Formula  Space group  Functional  Elastic Debye temperature [K]
ordered CdS0.25Se0.5Te0.25  P-4m2  PBEsol  181.8
In6SbAs5  Cm  PET-MAD-S 1.6 (machine-learned potential)  221.8
Ga5N4P  Imm2  GFN1-xTB (tight binding)  417.9
Ti3Mo5  C2  PBEsol  387.8